First-principles data

DFT-r2SCAN run on Y3Ir7Ga2 [R-3m] finished: Y 4d partial density of states at the Fermi level per eV per Y atom = 0.44, Ir 5d partial density of states at the Fermi level per eV per Ir atom = 0.61, Ga 4s partial density of states at the Fermi level per eV per Ga atom = 0.041, Ga 4p partial density of states at the Fermi level per eV per Ga atom = 0.24
DFT-r2SCAN run on C49 HfSi2 finished: spectral position of the reflectivity minimum = 390 nm, reflectivity at the dip wavelength = 50 %
DFT-r2SCAN run on RhPt2Zn [P4/mmm] finished: absorptive part of the interband relative permittivity at 0.5 eV = 116, absorptive part of the interband relative permittivity at 0.75 eV = 88, absorptive part of the interband relative permittivity at 1 eV = 51, absorptive part of the interband relative permittivity at 1.25 eV = 33, absorptive part of the interband relative permittivity at 1.5 eV = 28, absorptive part of the interband relative permittivity at 2 eV = 25
DFT-r2SCAN run on CeOsSi3 [I4mm] finished: formation energy from the elements = -0.7 eV per atom